Calculated properties

| crystal | space group | method | remark | net moment [μB/atom] |
|---|---|---|---|---|
| BaPdCu | P-6m2 | r2SCAN+rVV10 | - | 0.00 |
| Cs2SbBr6 | Fm-3m | r2SCAN+rVV10 | - | 0.00 |
| GaSiPN4 | I212121 | DFT-r2SCAN | - | 0.00 |
| PtVB5P6O26 | P2 | DFT-r2SCAN | - | 0.00 |
| SiO2 | Fdd2 | DFT-r2SCAN | - | 0.00 |
| TiMo2C3 | P63/mmc | DFT-r2SCAN | - | 0.00 |
| LiZrNiIn | F-43m | DFT-r2SCAN | - | 0.00 |
| ZnInOF3 | Amm2 | r2SCAN+rVV10 | - | 0.00 |
| CdAl2S4 | Cmcm | DFT-r2SCAN | - | 0.00 |
| Co3NiB4 | Pm | DFT-r2SCAN | - | 0.00 |
| LiAlSi7As2 | C2/m | DFT-r2SCAN | - | 0.00 |
| LiPdH3 | Pm-3m | DFT-r2SCAN | - | 0.00 |
| ZrNbC2 | P4/nmm | DFT-r2SCAN | - | 0.00 |
| CuHg3O4 | P-4 | r2SCAN+U | the magnetic order is undecided | 0.00 |
| Mn2Ru(CN)6 | P-31m | DFT-r2SCAN | - | 0.00 |
| Sr3AuSn3 | C2/m | DFT-r2SCAN | - | 0.00 |
| LiBe2BO4 | Pc | r2SCANh | - | 0.00 |
| KNaLiP7 | P212121 | DFT-r2SCAN | - | 0.00 |
| CoTaNb2O5 | Amm2 | r2SCAN+U | the magnetic order is undecided | 0.25 |
| SrCa2Co3N3 | Pmmm | DFT-r2SCAN | - | 0.00 |
| CsGe2Cl5 | Pmn21 | r2SCAN+rVV10 | - | 0.00 |
| Al2Si2O7 | C2/c | DFT-r2SCAN | - | 0.00 |
| NbWS4 | P-6m2 | vdW-DF3-opt2 | - | 0.00 |
| LaPSe3 | P21/m | r2SCANh | - | 0.00 |
| AgBe2InTe4 | I-42m | DFT-HSE06 | - | 0.00 |
| ordered Sn0.5Ge0.5Te | Cm | r2SCAN+rVV10 | - | 0.00 |
| Rb3Ca2Mo2O8(AsO4) | C2/c | DFT-r2SCAN | - | 0.00 |
| PbSc2S4 | Pnma | DFT-r2SCAN | - | 0.00 |
| AgCuBeSnTe4 | I-4 | HSE06+D3 | - | 0.00 |
| TiNb6Al | R-3m | DFT-PBEsol | - | 0.00 |
| ordered Mg0.25Hg0.75As4 | P21 | DFT-r2SCAN | - | 0.00 |
| ZnGa3As4 | I-42m | DFT-r2SCAN | - | 0.00 |